Simulation summary

* Si(110) with a monolayer of H (one on each outermost Si atom), etch step Br2(g) → Br (held as an anion, near the surface but with no covalent bond to it) + Br (on a further Si and its neighbour Si), with the surface's Si-Si parted (the first reaction of Br2 near the Si-Si chain bond of (*Si)(*SiH)2SiBr), cell area 1.25 nm²: r2SCAN+rVV10 transition-state shift in the cell's outward dipole moment, referenced to the surface before the step -0.76 e Å, Hirshfeld (stockholder) charge of the reacting silicon atom in the activated complex 0.08 e, change in surface-normal dipole per cell with products adsorbed vs. the pre-reaction surface (outward positive) -0.84 e Å